Computed values

According to r2SCAN meta-GGA, AcZnPa2N5 (space group I4/mcm) has an ab-plane effective electron mass of 0.68 mₑ and a m<sub>e</sub>*[001] of 3.9 mₑ.
According to r2SCAN meta-GGA, Li<sub>2</sub>Sr<sub>5</sub>Cl<sub>12</sub> (space group C2/m) has a band gap E<sub>g</sub> neglecting spin-orbit coupling (r2SCAN) of 5.54 eV.